Compound; Symmetry; System; Functional; Isotropic ⁹Be HFCC a_iso [MHz]; ⁹Be anisotropic hyperfine parameter b (A∥ = a + 2b) [MHz]; ⁹Be quadrupole coupling constant [MHz]; net unpaired spin inside the atomic Voronoi polyhedron [electrons]
2H-aluminum nitride; -; Be_Al–B_Al center, charge 0, spin 1/2, about C1 symmetry, nucleus: Be with 3 N at 1.70 to 1.71 Å, part of the defect, 2.74 Å from the atom with the most spin; r2SCAN on HSE06 geometries; 1.44; -0.48; 2.05; 0.005
BN (boron nitride); F4̄3m, cubic; Mg_B–Be_B center, charge -1, spin 1/2, about Cs symmetry, nucleus: Be with 4 N at 1.64 to 1.67 Å, part of the defect, 1.64 Å from the atom with the most spin; PBEsol on HSE06 geometries; 2.95; -0.60; 0.54; 0.009